DFT results

[MACE-MPA-0 (machine-learned potential)] orthorhombic CoRh in Pnma, No. 62: compression modulus = 223 GPa
[LDA] rhombohedral Sc₂TiInO₆ in R3, No. 146 (remark: doubtful: it includes the strain energy of another functional's geometry): formation energy = -3.16 eV atom⁻¹
[r2SCAN+D3(BJ)+SOC] monoclinic CI₃F₃Si in C2/m, No. 12, at p = 4.5 GPa: mean atomic volume = 22.3 Å³ per atom
[PET-OMAD-S (machine-learned potential)] MgZn3Hg2Te6 in C2: mean atomic volume = 30.9 Å³ per atom
[PET-MAD-S 1.6 (machine-learned potential)] tetragonal Pt₄Ag₂InGa in P4/mmm, No. 123: mean atomic volume = 16.2 Å³ per atom
[vdW-DF3-opt1] monoclinic Y₂ScInN₄ in C2, No. 5 (remark: doubtful: it includes the strain energy of another functional's geometry): formation energy = -1.49 eV atom⁻¹
[HSE06] CoGa2SSe3 in P1 (remark: not the ground state): net magnetization = 0.43 Bohr magnetons per atom
[r2SCAN] trigonal Hf₂Zr₃N₄ in P3̄m1, No. 164: cell length a = 3.220 angstrom, unit cell dimension c = 13.21 angstrom, D_calc = 9.609 g/cc, mean nearest-neighbour distance = 2.266 angstrom
[BLYP] hexagonal CoCd in P6/mmm, No. 191, two-up, one-down spin sequence: highest spin moment of any atom = 1.108 μ_B, ΔE with respect to the parallel-spin start = 170.5 meV per Co atom
[LC-ωPBE] orthorhombic Ca₂CdPBi in Cmc2₁, No. 36: calculated direct gap E_g,dir = 5.131 eV, median ħω of optical transitions = 8.242 eV
[rVV10] monoclinic SnWSe₄ in C2/m, No. 12: mean atomic volume = 25.1 Å³ per atom
[rVV10] trigonal Nb₂MoReSe₈ in P3m1, No. 156, -1% (0001) biaxial strain: near-Fermi-level density of states (DOS, window half-width ≈ 0.4 eV) = 0.582 states/eV per atom, strain energy = 2.670 meV/atom, mean in-plane normal stress in the tension-positive convention = -1.768 GPa
[rSCAN] orthorhombic MgHgZn₃Te₅ in Imm2, No. 44 (remark: doubtful: it includes the strain energy of another functional's geometry): formation energy = -0.57 eV atom⁻¹
[HSE06] tetragonal In₂BiSe in P4/mmm, No. 123: near-Fermi-level density of states (DOS, window half-width ≈ 0.2 eV) = 0.308 states/eV per atom, ⟨v_F⟩ = 10.74 10⁵ m/s, shear modulus (VRH average) = 26.33 GPa, Young's modulus (Voigt–Reuss–Hill average) = 67.68 GPa, elastic constant C11 = 87.64 GPa, elastic constant C12 = 48.53 GPa
[vdW-DF3-opt1] orthorhombic C₄H₃F₂N in Pbca, No. 61, at p = 2 GPa: average electron effective mass = 0.65 m₀
[MACE-MPA-0 (machine-learned potential)] Hf2Nb3MoN6 in Amm2: mean atomic volume = 11.1 Å³ per atom
[MGGAC] rhombohedral Sc₅P₄Sb in R3̄m, No. 166: near-Fermi-level density of states (DOS, window half-width ≈ 0.2 eV) = 0.151 states/eV per atom
[r2SCAN] orthorhombic Sr₂Os₄GeP₃ in Amm2, No. 38, at p = 6 GPa: distance from osmium to the furthest atom in its first coordination sphere = 2.456 angstrom, ΔV/V_0 = -6.299 %
[r2SCAN] MgLa2Cu3Al4 in P-4m2, -3.6% biaxial strain in the (100) plane: unit cell dimension c = 10.32 angstrom, D_calc = 5.259 g/cc, mean nearest-neighbour distance = 2.606 angstrom, shortest Al nearest-neighbour distance = 2.373 angstrom, distance from aluminum to the furthest atom in its first coordination sphere = 2.684 angstrom, ε_zz (z normal to the (100) plane) = 2.726 %
[r2SCAN] orthorhombic Au₂Cu₃NiSn₂ in Amm2, No. 38: Debye temperature derived from elastic moduli = 192.2 K
[r2SCAN] orthorhombic TaNb₃Ni₈Cu₄ in Fmm2, No. 42: cell length a = 8.608 angstrom, length of lattice vector b = 10.42 angstrom, unit cell dimension c = 8.836 angstrom, D_calc = 9.919 g/cc, mean nearest-neighbour distance = 2.497 angstrom, shortest Ni nearest-neighbour distance = 2.481 angstrom
[r2SCAN] monoclinic Cu₂HgSiSeS₂Te in Cm, No. 8: calculated band-gap energy = 0.50 eV
[PBEsol] α-NbO2 in I41/a, -0.5% biaxial strain in the (001) plane (remark: without LO-TO splitting): ω_max(Γ) = 759 cm^-1
[r2SCAN] orthorhombic ZnInPO in Pmc2₁, No. 26, -2.25% [100] uniaxial strain: distance from phosphorus to the furthest atom in its first coordination sphere = 2.514 angstrom, mean transverse normal strain = 0.942 %
[LDA] monoclinic Sn₈Bi₂AsP₃ in Pm, No. 6: formation energy = 0.05 eV atom⁻¹
[PBEsol] Mn3ZnC2 in P63/mmc, spins alternating (11-20) planes: D_calc = 7.151 g/cc, mean nearest-neighbour distance = 2.035 angstrom
[GFN1-xTB (tight binding)] 51R-SiC: calculated direct gap E_g,dir = 3.015 eV [experimental value: SiC (3C, F-43m): smallest direct gap = 6.0 eV (298 K)]
[SevenNet-0 (machine-learned potential)] tetragonal Cs₂Ca₂AsSb in P4mm, No. 99 (remark: doubtful: it relaxed to a cell whose proportions differ from the given one's by over 8%): elastic constant C44 = 7.37 GPa, VRH Poisson's ratio = 0.281, longitudinal acoustic velocity (polycrystalline average) = 2.811 km/s, speed of sound (shear waves, polycrystal) = 1.550 km/s, Debye temperature derived from elastic moduli = 148.4 K
[r2SCAN+D4] Te3As4 in R-3m, +2.4% biaxial strain in the (0001) plane, other dimensions held: near-Fermi-level density of states (DOS, window half-width ≈ 0.2 eV) = 0.065 states/eV per atom
[B3PW91] Li2MoS4 in Fd-3m: calculated direct gap E_g,dir = 2.043 eV
[r2SCAN] BaAg2As2 in I4/mmm, at 1 GPa: near-Fermi-level density of states (DOS, window half-width ≈ 0.2 eV) = 0.337 states/eV per atom
[PBEsol] tetragonal Zr₂VAg in P4/mmm, No. 123: formation energy = 0.00 eV atom⁻¹